{"formula": "Ni(O2)Cl", "sg": "P-1", "xc": "r²SCAN+U+rVV10", "average volume per atom [A^3/atom]": 14.2}